Simulation summary

formula & case & functional & remark & min(a_pc, b_pc, c_pc) [Å] & intermediate pseudocubic lattice constant [Å] & longest pseudocubic axis [Å] \\
\hline
ZrO₂ (polar orthorhombic, No. 29) doped with Y and Ta on 6.25% and 6.25% of the cation sites respectively & +2% biaxial strain relative to the polar phase's (001) plane, lowest-energy orientation for this phase, one Zr₂₈Y₂Ta₂O₆₄ SQS cell & r²SCAN & not checked against measurements & 5.025 & 5.181 & 5.396 \\
P42/nmc tetragonal HfO₂, Zn on 9.38% of cation sites, compensating O vacancies on 4.69% of O sites & 0 GPa, Hf₂₉Zn₃O₆₁ quasirandom supercell, single configuration & r²SCAN & not checked against measurements; the tetragonal cell is distorted, and is tetragonal only on average & 5.077 & 5.086 & 5.111 \\
monoclinic (P21/c) ZrO2 with uncompensated vacancies on 3.12% of the O sites & stress-free, Zr32O62 cell & r2SCAN+rVV10 & not checked against measurements & 5.123 & 5.233 & 5.276 \\
tetragonal (P42/nmc) HfO2 with Sc on 3.12% of the cation sites and Nb on 3.12% of the cation sites & stress-free, one quasi-random Hf30ScNbO64 cell & LDA & not checked against measurements & 5.000 & 5.001 & 5.100 \\
Er-doped monoclinic ZrO₂ (P21/c) with Er on 6.25% of cation sites and charge-compensating vacancies on 1.56% of O sites & +2% biaxial strain relative to the polar phase's (111) plane, lowest-energy orientation for this phase, one Zr₃₀Er₂O₆₃ SQS cell & r2SCAN+rVV10 & not checked against measurements & 5.003 & 5.151 & 5.345 \\
monoclinic P21/c HfO₂ & fully relaxed cell & HSE & - & 5.127 & 5.174 & 5.302 \\
tetragonal Hf₀.₅Zr₀.₅O₂:Sc,Ta (P42/nmc, 6.25% Sc and 6.25% Ta relative to all cations) & 0 GPa, Hf₁₄Zr₁₄Sc₂Ta₂O₆₄ quasirandom supercell, single configuration & LDA & not checked against measurements & 5.009 & 5.013 & 5.107 \\
tetragonal P42/nmc ZrO₂ with Ce substituting 3.12% of the cations & 0 GPa, Zr₃₁CeO₆₄ quasirandom supercell, single configuration & GGA-PBEsol & - & 5.080 & 5.080 & 5.185 \\
HfO₂:Al,Sc (Pbcn, cation fractions 3.12% Al and 3.12% Sc, compensating V_O on 1.56% of O sites) & 0 GPa, Hf₃₀AlScO₆₃ quasirandom supercell, single configuration & GGA-PBEsol & not checked against measurements & 4.904 & 5.187 & 5.686 \\
Hf₀.₅Zr₀.₅O₂ + 6.25 at.% Y (cation basis), orthorhombic Pbca, antipolar, with 1.56% of O sites empty to balance the dopant charge & -3% biaxial strain relative to the polar phase's (001) plane, lowest-energy orientation for this phase, one Hf₁₅Zr₁₅Y₂O₆₃ SQS cell & LDA & not checked against measurements & 4.862 & 5.051 & 5.256 \\
P21/c monoclinic phase of Hf₀.₅Zr₀.₅O₂ with Ce dopants occupying 12.5% of cation sites & +2% biaxial strain relative to the polar phase's (001) plane, lowest-energy orientation for this phase, one Hf₁₄Zr₁₄Ce₄O₆₄ SQS cell & GGA-PBEsol & not checked against measurements & 5.186 & 5.189 & 5.383 \\
ZrO₂ + 6.25 at.% Gd (cation basis), orthorhombic Pbca, antipolar, with 1.56% of O sites empty to balance the dopant charge & -2% biaxial strain relative to the polar phase's (001) plane, lowest-energy orientation for this phase, one Zr₃₀Gd₂O₆₃ SQS cell & LDA & not checked against measurements & 4.942 & 5.111 & 5.236 \\
HfO₂ + 3.12 at.% Ca (cation basis), orthorhombic Pbca, antipolar, with 1.56% of O sites empty to balance the dopant charge & 0% biaxial strain relative to the polar phase's (111) plane, lowest-energy orientation for this phase, one Hf₃₁CaO₆₃ SQS cell & LDA & not checked against measurements & 4.965 & 5.021 & 5.188 \\
tetragonal (P42/nmc) ZrO2 with Sc on 6.25% of the cation sites and compensating vacancies on 1.56% of the O sites & clamped to the polar phase's (111) plane at -1% biaxial strain, in its own lowest orientation, one quasi-random Zr30Sc2O63 cell & LDA & not checked against measurements & 5.018 & 5.022 & 5.097 \\
La-doped monoclinic Hf₀.₅Zr₀.₅O₂ (P21/c) with La on 18.8% of cation sites and charge-compensating vacancies on 4.69% of O sites & 0 GPa, Hf₁₃Zr₁₃La₆O₆₁ quasirandom supercell, single configuration & r²SCAN & not checked against measurements & 5.253 & 5.278 & 5.408 \\
P42/nmc tetragonal ZrO₂, Ca on 3.12% of cation sites, compensating O vacancies on 1.56% of O sites & +2% biaxial strain relative to the polar phase's (111) plane, lowest-energy orientation for this phase, one Zr₃₁CaO₆₃ SQS cell & r2SCAN+rVV10 & not checked against measurements; the tetragonal cell is distorted, and is tetragonal only on average & 5.126 & 5.128 & 5.241 \\
Ni-doped monoclinic HfO₂ (P21/c) with Ni on 3.12% of cation sites and charge-compensating vacancies on 1.56% of O sites & 0 GPa, Hf₃₁NiO₆₃ quasirandom supercell, single configuration & HSE & not checked against measurements & 5.127 & 5.165 & 5.301 \\
tetragonal Hf₀.₅Zr₀.₅O₂:Y,Ta (P42/nmc, 3.12% Y and 3.12% Ta relative to all cations) & 0 GPa, Hf₁₅Zr₁₅YTaO₆₄ quasirandom supercell, single configuration & r2SCAN+rVV10 & not checked against measurements & 5.067 & 5.071 & 5.196 \\
tetragonal (P42/nmc) HfO2 with Sn on 6.25% of the cation sites & clamped to the polar phase's (111) plane at -2% biaxial strain, in its own lowest orientation, one quasi-random Hf30Sn2O64 cell & r2SCAN+rVV10 & not checked against measurements; the tetragonal cell is distorted, and is tetragonal only on average & 5.093 & 5.097 & 5.256 \\
HfO₂:La,Sc (P21/c monoclinic), La on 6.25% and Sc on 6.25% of cation sites, compensating vacancies on 3.12% of O sites & 0 GPa, Hf₂₈La₂Sc₂O₆₂ quasirandom supercell, single configuration & r²SCAN & not checked against measurements & 5.153 & 5.203 & 5.299 \\
tetragonal Hf₀.₅Zr₀.₅O₂:In,Ta (P42/nmc, 6.25% In and 6.25% Ta relative to all cations) & 0 GPa, Hf₁₄Zr₁₄In₂Ta₂O₆₄ quasirandom supercell, single configuration & GGA-PBEsol & not checked against measurements & 5.060 & 5.065 & 5.195 \\
antipolar orthorhombic (Pbca) Hf0.75Zr0.25O2 & stress-free, one quasi-random Hf24Zr8O64 cell & GGA-PBEsol & - & 4.999 & 5.052 & 5.226 \\
tetragonal (P42/nmc) ZrO2 with Si on 12.5% of the cation sites & stress-free, one quasi-random Zr28Si4O64 cell & r2SCAN+rVV10 & not checked against measurements; the tetragonal cell is distorted, and is tetragonal only on average & 5.040 & 5.048 & 5.246 \\
P42/nmc tetragonal ZrO₂, Al on 18.8% of cation sites, compensating O vacancies on 4.69% of O sites & 0 GPa, Zr₂₆Al₆O₆₁ quasirandom supercell, single configuration & GGA-PBEsol & not checked against measurements; the tetragonal cell is distorted, and is tetragonal only on average & 5.005 & 5.058 & 5.154 \\
Mg-doped monoclinic ZrO₂ (P21/c) with Mg on 3.12% of cation sites and charge-compensating vacancies on 1.56% of O sites & +3% biaxial strain relative to the polar phase's (001) plane, lowest-energy orientation for this phase, one Zr₃₁MgO₆₃ SQS cell & LDA & not checked against measurements & 5.066 & 5.165 & 5.359 \\
P42/nmc tetragonal ZrO₂, La on 6.25% of cation sites, compensating O vacancies on 1.56% of O sites & +1% biaxial strain relative to the polar phase's (111) plane, lowest-energy orientation for this phase, one Zr₃₀La₂O₆₃ SQS cell & LDA & not checked against measurements & 5.088 & 5.088 & 5.172 \\
tetragonal (P42/nmc) ZrO2 with Ba on 3.12% of the cation sites and compensating vacancies on 1.56% of the O sites & clamped to the polar phase's (001) plane at -1% biaxial strain, in its own lowest orientation, one quasi-random Zr31BaO63 cell & r²SCAN & not checked against measurements & 5.024 & 5.146 & 5.255 \\
non-polar orthorhombic (Pbcn) HfO2 with Sc on 6.25% of the cation sites, compensating vacancies on 1.56% of the O sites and uncompensated vacancies on 3.12% of the O sites & 0 GPa, Hf₃₀Sc₂O₆₁ quasirandom supercell, single configuration & r²SCAN & not checked against measurements & 4.905 & 5.216 & 5.711 \\
ZrO₂ + 3.12 at.% Sr (cation basis), orthorhombic Pbca, antipolar, with 1.56% of O sites empty to balance the dopant charge & +2% biaxial strain relative to the polar phase's (111) plane, lowest-energy orientation for this phase, one Zr₃₁SrO₆₃ SQS cell & GGA-PBEsol & not checked against measurements & 5.090 & 5.133 & 5.306 \\
tetragonal Hf₀.₅Zr₀.₅O₂:In,Nb (P42/nmc, 12.5% In and 12.5% Nb relative to all cations) & 0 GPa, Hf₁₂Zr₁₂In₄Nb₄O₆₄ quasirandom supercell, single configuration & r2SCAN+rVV10 & not checked against measurements & 5.067 & 5.068 & 5.235 \\
tetragonal (P42/nmc) Hf0.5Zr0.5O2 with Gd on 6.25% of the cation sites, Ge on 3.12% of the cation sites and compensating vacancies on 1.56% of the O sites & stress-free, one quasi-random Zr15Hf14Gd2GeO63 cell & r2SCAN+rVV10 & not checked against measurements & 5.089 & 5.090 & 5.165 \\
Hf₀.₅Zr₀.₅O₂ in the antipolar Pbca structure with a cation-site Si doping level of 6.25% & -3% biaxial strain relative to the polar phase's (001) plane, lowest-energy orientation for this phase, one Hf₁₅Zr₁₅Si₂O₆₄ SQS cell & r²SCAN & not checked against measurements & 4.883 & 5.160 & 5.232 \\